crystal	space group	system	method	remark	result	lab value
PtHf4S8Se2	-	two-dimensional crystal	DFT-PBE	-	ionization potential 5.91 eV	-
Ti3SrBa2O9	Pm	N-on-O substitution (site 1 of 9), 11.1% N-doped	DFT-PBE	-	lattice constant a 3.971 Å; lattice constant b 3.922 Å; lattice constant c 13.08 Å; mean distance from the doped site to its nearest neighbour 2.021 Å; change in volume per atom 3.822 %	-
Ta	Im-3m	-	DFT-PBE	-	density of states within about 0.4 eV of the Fermi level 1.323 states/eV per atom	-
In2PSb(11-20) surface	P3m1	8.9 Å thick	PET-OMAD-S+D3(BJ) (machine-learned potential)	-	surface energy 0.63 J/m2	-
Al8P3As5	Cm	S substituting for As (site 3 of 5), 1 in 10	DFT-PBEsol	doubtful	net spin moment of the cell 0.000 μB; largest spin moment on one atom 0.000 μB	-
pyrolusite (manganese dioxide)	-	-	DFT-PBEsol	not the ground state	magnetic moment 1.00 μB/atom	-
silver gallium telluride(110) surface	I-42d	4.4 Å thick	DFT-PBE	-	electron affinity 3.40 eV	-
In2GaAlN4	Pm	neutral Ga vacancy, 32-atom cell, from the pure elements	DFT-PBE	-	formation energy 6.43 eV	-
rutile-type zinc fluoride	-	Al-on-Zn substitution, sublattice concentration 1/8	MACE-MPA-0+D3(BJ) (machine-learned potential)	-	substitution energy -3.49 eV	-
CrRe2	P-3m1	-	DFT-PBEsol	doubtful	mean Fermi velocity 4.236 10⁵ m/s	-
Al3Ga3P4Sb2	Pmm2	Te-on-Sb substitution (next to 4 Ga), sublattice concentration 1/4	AM05	doubtful: it includes the strain energy of another functional's geometry	substitution energy 0.45 eV	-
SnGeSi2O8	P-1	-	DFT-PBEsol	-	hole mass (harmonic mean over directions) 1.339 m_e; energy of mixing from GeSiO4 and SnSiO4 in the P21/c structure 18.46 meV/atom	-
NbLiS3	R3c	-	DFT (LDA)	-	calculated smallest direct gap 0.916 eV	-
CdZnTe2	R3m	(11-20) surface, 4.4 Å film	DFT-PBEsol	-	mean distance to the nearest neighbour 2.612 Å; distance between the film's outermost nuclei 2.921 Å; shortest distance between two atoms 2.558 Å	-
dibarium nitride(11-20) surface	R-3m	9.9 Å thick	DFT (LDA)	-	density of states within about 0.2 eV of the Fermi level 0.394 states/eV per atom	-
SnNi3	P63/mmc	-	DFT-PBEsol	-	lattice constant a 5.231 Å; lattice constant c 4.193 Å	a = 5.294 Å (LT, Mg3Cd type, XRD)
ZrSn2GeO8	I-4	neutral Sn vacancy (4-fold site), 24-atom cell	HSE06@PBE	-	calculated gap between filled and empty levels 1.887 eV; net spin moment of the cell 4 μB; largest spin moment on one atom 0.411 μB	-
Nb2As3P	C2/m	-	DFT-PBE	-	lattice constant a 9.287 Å; lattice constant b 3.371 Å; lattice constant c 13.78 Å; density 6.854 g/cm³; mean distance to the nearest neighbour 2.591 Å; β of the conventional cell 97.35 °	-
CoCuAl2	Pmn21	(010) surface, 9.4 Å film	DFT-PBE	-	work function 4.30 eV	-
ZnO	P42/mnm	(100) surface, 8.3 Å film	PBE0@PBE	-	calculated band gap 3.69 eV	bulk ZnO (P63mc): band gap 3.2 eV (300 K)
Ti3NbSi4	Pmmm	neutral Si vacancy (site 2 of 2), 32-atom supercell, referenced to the pure elements	PET-MAD-S 1.6 (machine-learned potential)	-	formation energy 1.43 eV	-
GeSi2	C2/m	neutral H interstitial, 36-atom cell, Ge-rich	MACE-MPA-0 (machine-learned potential)	-	formation energy 1.00 eV	-
NbTaO5(010) surface	P21/m	7.7 Å thick	PET-OMAD-S (machine-learned potential)	-	surface energy 0.69 J/m2	-
beta-Ga2O3	C2/m	(100) surface, 17.9 Å film	PBEsol+D3(BJ)	-	calculated smallest direct gap 2.192 eV	bulk Ga2O3 (β, C2/m): smallest direct gap 4.9 eV (ARPES)
Ti2ZrHfO8	Pmm2	neutral O vacancy (site 5 of 8), 24-atom supercell	DFT-PBE	doubtful: the moment doesn't fit the electron count, so bands are partly filled on this k-mesh	net spin moment of the cell 0.750 μB; largest spin moment on one atom 0.058 μB	-
CsRbH2	R-3m	(11-20) surface, 11.0 Å film	DFT-PBE	-	electron affinity 1.00 eV	-
Al5In(010) surface	C2/m	13.6 Å thick	MACE-MPA-0 (machine-learned potential)	-	surface energy 0.87 J/m2	-
WGeSi	-	thin (001)-oriented layer, film thickness ca. 12 Å, Miller indices {101} referred to the underlying tetragonal lattice	DFT-PBEsol	-	work function 4.91 eV	-
Mg6CdZnO8	P4/mmm	neutral Mg vacancy (site 1 of 3), 32-atom cell	PW91	doubtful: the moment doesn't fit the electron count, so bands are partly filled on this k-mesh	net spin moment of the cell 1.46 μB; largest spin moment on one atom 0.143 μB	-
zinc-blende GaSb	F-43m	(110) surface, 6.5 Å film	PBEsol+D3(BJ)	doubtful: it includes the strain energy of another functional's geometry	surface energy 0.85 J/m2	-
tungsten sulfoselenide	P-3m1	-	PBE+D3(BJ)	-	lattice constant a 3.215 Å; lattice constant c 12.47 Å; density 8.769 g/cm³; mean distance to the nearest neighbour 2.452 Å; mean spacing of the layers 6.237 Å	-
Ga4TeSeS2	P3m1	Br-on-Te substitution, sublattice concentration 1/4	PBE+D3(BJ)	-	lattice constant a 3.769 Å; lattice constant c 15.76 Å; mean distance from the doped site to its 3 nearest neighbours 2.627 Å; change in volume per atom -0.409 %	-